DFT results

MgZnMo2N4 (P-3m1); vdW-DF-C09; calculated band gap 0.69 eV
La2Rh4FeBi3 (P-4m2); rMGGAC (remark: not the ground state); calculated band gap 0.00 eV